Calculated properties

| Crystal | Case | Functional | Remark | Energy of the segregated solute minus that of the solute on a substitutional site in bulk NiAl [eV] |
|---|---|---|---|---|
| substitutional Mn at the Al site of the Σ5 (310)[001] symmetric tilt grain boundary in CsCl-type NiAl | most open Al substitutional site, solute coverage 1/0.78 nm⁻² | r²SCAN | not checked against measurements | -0.14 |